First-principles data

Q: What does r²SCAN+rVV10 give for cubic CaTe(100) on top of trigonal HfS<sub>2</sub>(0001)?
A: The work of separation is 0.28 J/m², the shortest distance across is 3.26 Å and the interface dipole is -0.37 eV.

Q: What does r²SCAN+rVV10 give for orthorhombic Rh<sub>2</sub>O<sub>3</sub>(100) on top of rosiaite-type PbSb<sub>2</sub>O<sub>6</sub>(10-12)?
A: The work of separation is 1.54 J/m², the shortest distance across is 2.02 Å and the interface dipole is -0.47 eV.

Q: What does r²SCAN+rVV10 give for cubic Ag<sub>2</sub>O(110) on top of orthorhombic InBr(110)?
A: The work of separation is 1.16 J/m², the shortest distance across is 2.18 Å and the interface dipole is -0.60 eV.

Task: estimate the r²SCAN+rVV10 result for bcc W(110) on top of cubic CdTe(110) (remark: this method failed a lab check: work of separation).
Answer: work of separation 1.89 J/m²

Q: What does r²SCAN+rVV10 give for cubic LaPt<sub>2</sub>(111) on top of cubic Ir(111)?
A: The work of separation is 3.81 J/m², the shortest distance across is 2.72 Å and the contact potential is -1.67 eV.

Task: estimate the r²SCAN+rVV10 result for cubic LaPb<sub>3</sub>(100) on top of tetragonal Ba<sub>2</sub>HfS<sub>4</sub>(001) (remark: this method failed a lab check: work of separation).
Answer: work of separation 1.11 J/m²

Task: estimate the r²SCAN+rVV10 result for rhombohedral BaTiO<sub>3</sub>(11-20) on top of rock-salt CdO(100).
Answer: work of separation 1.09 J/m² and shortest distance across 1.81 Å

Q: What does r²SCAN+rVV10 give for rhombohedral PdCoO<sub>2</sub>(01-15) on top of tetragonal SnF<sub>4</sub>(001) (remark: this method failed a lab check: work of separation)?
A: The work of separation is 0.76 J/m².